compound & symmetry & system & method & remark & net magnetic moment μ [μB per atom] \\
\hline
Co3Fe3MnPt & P4mm & - & GGA-PBEsol & not the ground state & 1.9 \\
C2Cr3Ga & P63/mmc & - & AM05 & - & 0.4 \\
ScMnGe & Pnma & - & MVS & - & 0.0 \\
NiCO5 & P1 & spins up-down-up-down & LDA+U & - & 0.0 \\